Simulation summary

At the r2SCAN+rVV10 level, GaCl3 adsorbed on a full inhibitor layer of (dimethylamino)trimethylsilane (bound by SiMe3(NMe2) + H* → SiC3H9* + C2H7N; 2.5 per nm²), less one molecule per cell, on a-HfO2 with an OH site density of 6.7 sites/nm² (1.19 nm² supercell) (remark: not checked against measurements; one patch of a glass that a learned potential made) shows an adsorption energy for molecular (undissociated) adsorption, negative if favourable of -2.01 eV.
At the rev-vdW-DF2//r2SCAN+rVV10 level, H2 adsorbed on a full inhibitor layer of methanethiol (bound by MeSH → CH3S* + ½ H2; 6.2 per nm²) on pristine (100) surface of TiN (1.78 nm² supercell) (remark: r2SCAN+rVV10 missed its lab check on layers' densities and losses) shows an adsorption energy for molecular (undissociated) adsorption, negative if favourable of -0.07 eV.
At the rev-vdW-DF2//r2SCAN+rVV10 level, bis(1-dimethylamino-2-propoxo)nickel adsorbed on a-Si3N4 surface bearing 4.3 NH2 groups and 4.3 NH groups per nm² (2.33 nm² supercell) (remark: not checked against measurements; a lower, reacted state exists; one patch of a glass that a learned potential made; the slab has a lower form) shows an adsorption energy for molecular (undissociated) adsorption, negative if favourable of -1.05 eV.
At the optB88-vdW//r2SCAN+rVV10 level, MoO2Cl2 adsorbed on a full inhibitor layer of aniline (bound by aniline → C6H6N* + ½ H2; 3.3 per nm²), less one molecule per cell, on clean Ru(10-10) surface (0.92 nm² supercell) (remark: not checked against measurements; its electronic state is in doubt; r2SCAN+rVV10's magnetism here may be an artefact) shows an adsorption energy for molecular (undissociated) adsorption, negative if favourable of -2.19 eV.